Computed values

We ran vdW-DF2 on PbMg₂SrGe (space group I4mm) (remark: doubtful: the average over energy may be far from the value at the Fermi level itself, and can even change the other way) and found that its DOS within ~0.4 eV of E_F is 0.357 states/eV per atom.
When hcp elemental silicon is calculated with DFT (r2SCAN) (remark: doubtful: it includes the strain energy of another functional's geometry), the ΔE relative to Pm-3m is 230.8 meV/atom.
When Al₄RhLaSi₂ (space group P4/mmm) is calculated with DFT (r2SCAN), the formation energy from the elements is -0.69 eV per atom.
We ran DFT (PBEsol) on TiSSe (space group C2) (C2 ordered phase) and found that its atomic volume is 25.5 A^3/atom.
We ran optB88-vdW on Pd₃Au (space group Cmmm) (P = 1.5 GPa) and found that its atomic volume is 15.9 A^3/atom.
We ran HSEsol on Fe₁₃Ge₃ (space group Pm-3m) (-0.75% axial strain in the [110] direction) and found that its calculated VBM–CBM gap is 0.00 eV.
When ReSrF₆ (space group R-3) is calculated with SevenNet-l3i5 (machine-learned potential), the K_0 is 14 GPa.
When Co₂SiGe (space group Cm) (+0.8% axial strain in the [001] direction) is calculated with DFT (r2SCAN), the calculated VBM–CBM gap is 0.00 eV.
We ran DFT (LDA) on niobium digermanide (space group I4/mmm) (+0.75% isotropic strain within the (001) plane) and found that its DOS within ~0.2 eV of E_F is 0.330 states/eV per atom and its average Fermi velocity is 6.673 10⁵ m/s.
When CoCeSb₂ (space group P4/nmm) is calculated with optB86b-vdW+SOC, the DOS within ~0.2 eV of E_F is 1.169 states/eV per atom, the max. atomic spin moment m_s is 0.970 μB and the maximum absolute m_orb over all atomic sites is 0.086 μB.
When carborundum (space group P-3m1) is calculated with DFT (LDA) (remark: doubtful), the calculated minimum direct band gap is 2.630 eV. In experiments on SiC (3C, F-43m), the smallest direct gap is 5.8 eV (X5v-X1c critical point transition, assigned with band calculation, reflectivity).
We ran DFT (PBEsol) on Ni₉Ca₂Sr (space group R-3m) and found that its a-axis lattice constant is 4.974 Å, its c-axis length is 23.87 Å, its theoretical density is 6.778 g cm⁻³ and its average distance from each atom to its closest neighbor is 2.526 Å.
When Co6VSi4 (space group P-6m2) is calculated with DFT (PBEsol), the calculated VBM–CBM gap is 0.00 eV.
When pyrite-type SiN₂ (+2.4% isotropic strain within the (001) plane) is calculated with DFT (LDA), the electron effective mass is 0.67 m₀.
We ran PET-OMat-S+D3(BJ) (machine-learned potential) on Sb₂SSeTe (space group C2/m) and found that its Hill shear modulus is 15.76 GPa, its Hill-averaged Young's modulus is 40.08 GPa and its Voigt-Reuss-Hill Poisson ratio ν_VRH is 0.272.
We ran DFT (r2SCAN) on InNi₃ (space group P6₃/mmc) and found that its C13 is 113.8 GPa, its C33 is 302.8 GPa, its C44 is 60.37 GPa, its max. atomic spin moment m_s is 0.328 μB, its Voigt-Reuss-Hill Poisson ratio ν_VRH is 0.332 and its longitudinal wave velocity of the polycrystalline aggregate is 5.144 km s⁻¹.
When Ti₂Ta₂S₆TeSe (space group Cm) is calculated with DFT (PBEsol), the formation energy from the elements is -1.13 eV per atom.
When tricesium hexafluoroscandate (space group Fm-3m) is calculated with hybrid DFT (HSE06), the calculated minimum direct band gap is 8.345 eV.
We ran DFT (PBEsol) on Co₄NbTi₂Ge₄ (space group Immm) (-0.75% isotropic strain within the (010) plane) and found that its atomic volume is 13.2 A^3/atom.
When Ga₄AuSb (space group R-3m) is calculated with DFT (r2SCAN), the DOS within ~0.2 eV of E_F is 0.377 states/eV per atom.
We ran HSE12s on HfTi3Bi2P2 (space group P3m1) and found that its calculated VBM–CBM gap is 0.00 eV.
When Pb₂Cd₅S₆Se (space group R3m) is calculated with AK13 (remark: doubtful), the m_h* (harmonic average over directions) is 2.561 m₀.
We ran PBEsol+DMFT on AlCo₂YCa (space group Imm2) and found that its maximum dynamically screened moment of a d shell in the paramagnetic state is 0.244 μB, its max. instantaneous d moment is 1.417 μB and its m*/m_band is 1.375.
When SnIn₃Ag₈ (space group R3m) (+1% axial strain in the [0001] direction) is calculated with PET-OMat-S (machine-learned potential), the atomic volume is 20.9 A^3/atom.